Simulation summary

- MnGe (P213), at 5 GPa: r2SCAN meta-GGA wavenumber of the lowest-lying optical phonon at the Brillouin zone centre (negative if imaginary) 127.6 cm^-1
- SrPb2Te3 (P-3m1): DFT (PBEsol) elastic Debye temperature θD 185.0 K
- TiTa2C2 (Immm): r2SCAN meta-GGA cell volume per atom 12.7 Å3/atom
- Pb5SnS2Te4 (Pm), -2.4% biaxial strain in the (100) plane: DFT (PBEsol) cell volume per atom 29.6 Å3/atom
- NbZrS2Te2 (Cm): rVV10 calculated energy gap 0.00 eV
- ordered Zn0.5Hg0.5S (Pmn21), +1.5% biaxial strain in the (001) plane, other dimensions held: PET-OMAD-S (machine-learned potential) (remark: without LO-TO splitting) highest phonon wavenumber at q = 0 (without LO–TO splitting) 309 cm^-1
- Ba2LaZrO6 (C2/m), at 8 GPa: PET-MAD-S 1.6 (machine-learned potential) (remark: without LO-TO splitting) highest phonon wavenumber at q = 0 (without LO–TO splitting) 695 cm^-1
- BaP3 (C2/m), +3% biaxial strain in the (100) plane, other dimensions held: r2SCAN50 calculated lowest direct bandgap 3.458 eV
- Ge6SiC (P3m1), -0.75% biaxial strain in the (0001) plane: r2SCAN meta-GGA unit-cell edge length a 3.784 Å, lattice constant c 12.57 Å, mass per unit volume 5.067 g/cm³, average nearest-neighbour interatomic distance 2.256 Å, d_min(Si–first shell) 2.344 Å, largest Si–ligand distance in the first coordination shell 2.384 Å
- Ga3Al2P3As2 (Imm2), on the lattice of In3Al2P3As2: r2SCAN meta-GGA wavenumber of the lowest-lying optical phonon at the Brillouin zone centre (negative if imaginary) 67.22 cm^-1
- LiCd2InTeSe3 (Cm): PET-MAD-S 1.6+D3(BJ) (machine-learned potential) formation energy -0.83 eV per atom
- LaYNi4In2 (P-6m2): HSE06 hybrid DFT calculated energy gap 0.00 eV